DFT results

1. In-Ga-Zn oxide (amorphous, 2:1:3 metal atomic ratio), O atom (neighbours Ga at 1.89 Å (which has 4 O), Zn at 1.96 Å (4 O), Zn at 2.07 Å (4 O), In at 2.38 Å (3 O); 3.18 Å from the defect) at an O vacancy (charge 0; the missing O was bonded to 2 In and 2 Zn; nearest metals In at 1.6 Å, Zn at 1.8 Å, In at 2.3 Å, Zn at 2.5 Å and Zn at 3.4 Å): r2SCAN (remark: such values missed their lab check; a learned potential made the glass; the sign means little, as η is near 1) quadrupole coupling C_Q of ¹⁷O 1.76 MHz, field-gradient asymmetry η 0.98
2. bare β-Si3N4(0001), Cl atom (in Cl2HSi; bonded to Si) of reacted SiHCl3 (split into Cl2HSi (on N and Si) and Cl (on Si)), coverage 0.67 per nm²: HSE06 ΔSCF on r²SCAN+rVV10 geometries (remark: not checked against measurements; the surface is metastable, as it has a lower form; other products may be lower) core-level Cl 2p3/2 binding-energy shift (relative to Cl bonded to Si in gaseous SiHCl3) -0.55 eV
3. bixbyite In2O3, Tc at the In position (TcIn), charge +2, spin 1, on the In site with 6 O at a mean 2.19 Å, about C2 symmetry, nucleus: In with 6 O at 2.15 to 2.34 Å, 3.4 Å from the atom with the most spin, mean of 2 alike: HSE06 (remark: the isotropic part lacks core polarization) principal ¹¹⁵In hyperfine value (smallest in size) 55.1 MHz, principal ¹¹⁵In hyperfine value (middle in size) 55.4 MHz, principal ¹¹⁵In hyperfine value (largest in size) 60.6 MHz
4. α-cristobalite SiO2(101) with 4.9 single silanols per nm², reaction O-H* + O-Zr(NMe2)3* → (O)2Zr(NMe2)2* + HNMe2 (later ligand exchange; following O-H* + Zr(NMe2)4 → O-Zr(NMe2)3* + HNMe2; the grafted Zr is bonded to one O and one OH of the surface), 1.63 nm² cell: r²SCAN+rVV10 (remark: the starting surface has a lower form) H-N distance at the transition state (a bond that the reaction forms) 1.38 Å, Zr-O distance at the transition state (a bond that the reaction forms) 3.56 Å, O-H distance at the transition state (a bond that the reaction breaks) 1.14 Å, Zr-N distance at the transition state (a bond that the reaction breaks) 2.20 Å, lower bound on the transition state's imaginary frequency 374 cm-1